A Zn atom (neighbours O at 1.88 and 2.19 Å; H at 1.68 Å; nearest metal Ga at 2.54 Å; 1.68 Å from the defect) at an O vacancy holding one H (charge 0; as H on metal; the missing O was bonded to 1 In and 2 Zn; nearest metals Zn at 1.9 Å, In at 2.4 Å, Zn at 2.9 Å, Ga at 3.1 Å and Ga at 3.4 Å) in amorphous InGaZnO4 with a low mass density of 5.24 g cm⁻³ was studied in LAK on r²SCAN geometries (remark: a learned potential made the glass; the structure isn't a minimum in HSE06; this form is never the stable one in HSE06), where its site-projected s spin magnetisation (PAW sphere) equals 0.077 electrons, its p-orbital spin population in the atom's PAW sphere equals 0.085 electrons and its d-projected spin population within the atomic PAW sphere equals 0.003 electrons.